Simulation summary

1. Pb3GeSn2 (P3m1): PET-OMAD-S (machine-learned potential) formation energy 0.2 eV/atom
2. rhombohedral MgZn4S3Se2 (R3m, No. 160): PET-OMat-S+D3(BJ) (machine-learned potential) formation energy -0.9 eV/atom